Within r²SCAN+rVV10, one triplet O2 molecule in amorphous SiO$_2$ structure of typical density obtained via bond-switching moves (at the critical doorway of a single cell, a ring made of 7 Si and 7 O, centred 2.46 Å from the nearest atom in the unperturbed glass structure, O–O closest approach of 2.52 Å) (remark: this method missed its lab check on average over such films; the glass is a bond-switching model; the search can miss sites where the gas takes an electron or reacts) is found to have an overall permeation barrier along the optimal minimum-energy path (MEP) through the glass, referenced to the isolated gas species of 0.40 eV and a zero-point contribution to the permeation barrier of 0.05 eV.
One CH4 molecule in porous organosilicate glass (SiCOH) with two methyl groups to three Si (modelled as Si27C18O45H54) (at one cell's bottleneck, centred 2.79 Å from the nearest atom of the undisturbed glass, closest contact H to H 2.40 Å) was studied in r²SCAN+rVV10 (remark: not checked against measurements; the glass is a bond-switching model; what the saddle joins is unconfirmed; one of the path's saddles is unconfirmed, so the barrier may be too low; a lower path may be missing; the top is approximate, as no saddle converged), where its overall permeation barrier along the optimal minimum-energy path (MEP) through the glass, referenced to the isolated gas species equals -0.15 eV, its E$_{TS}$ − E$_{min}$ for diffusion (TS: highest point of the easiest path through the glass, min: lowest-energy site) equals 0.11 eV and its zero-point contribution to the permeation barrier equals 0.05 eV.